DFT results

Formula & Space group & Case & Theory & Surface energy γ [J m-2] \\
\hline
La₃Ni₄Ga₇ (51-2) surface & C2/m & spin polarization neglected & r2SCAN+rVV10 & 1.24 \\
TlSb15Br48 & Cm & (22-1) surface & r2SCAN+rVV10 & 0.16 \\
Cs₂Cd₂O₃ (011) surface & P2₁/c & - & r2SCAN meta-GGA & 0.35 \\
Tl2Mn2O7 & Fd-3m & (211) surface & r2SCAN meta-GGA & 1.31 \\
Tl₂ZrTe₃ (20-1) surface & P2₁/m & - & r2SCAN+rVV10 & 0.29 \\
Ti₃Mn₂Hg (001) surface & P4/mmm & - & r2SCAN meta-GGA & 1.38 \\
half-Heusler PrPtBi (331) surface & - & - & r2SCAN+rVV10 & 1.37 \\
BiInO₂ (20-21) surface & P6₃/mmc & - & r2SCAN meta-GGA & 0.83 \\
VPt (101) surface & P4/mmm & - & r2SCAN meta-GGA & 2.26 \\
Ti₄C₃ (20-1) surface & C2/m & - & r2SCAN+rVV10 & 2.23 \\
Mg₄Te₃Se (114) surface & P-4m2 & - & r2SCAN+rVV10 & 0.49 \\
Cd3O2S & Cc & (33-1) surface & r2SCAN meta-GGA & 0.70 \\
LaIr₂ (100) surface & Fd-3m & - & r2SCAN meta-GGA & 1.79 \\
Cu3VSe3S & R3m & (11-20) surface & r2SCAN meta-GGA & 0.67 \\
Sc₂Pt (101) surface & Pnma & - & r2SCAN meta-GGA & 1.48 \\
Ti4Hg2N & Fd-3m & (210) surface & DFT (PBEsol) & 1.55 \\